Calculated properties

We ran vdW-DF-C09 on YSc2In2N5 [No. 107] and found that its V/N is 12.6 Å^3/atom.
When h-BN is calculated with r2SCAN+rVV10, the lattice parameter along the a axis is 2.501 Å, the lattice constant c is 6.532 Å, the ρ_calc is 2.329 g/cm3, the nearest-neighbor distance averaged over all atoms is 1.444 Å, the shortest bond length from B to its first coordination sphere is 1.444 Å and the first-shell B bond distance (max.) is 1.444 Å. In the lab, it shows a = 2.5, c = 6.6 Å (hexagonal (h-BN)) and a density of 2.2 g/cm³ (hexagonal).
We ran revPBE+D3 on MgCd3Zn3O7 [No. 8] (uniaxial [001] strain of +1.6%) (remark: doubtful) and found that its directionally averaged hole effective mass (harmonic mean) is 0.378 m_0.
When PbSnSSe [No. 38] (uniaxial [100] strain of -1%) is calculated with GLLB-SC, the CBM effective mass is 0.23 m_0.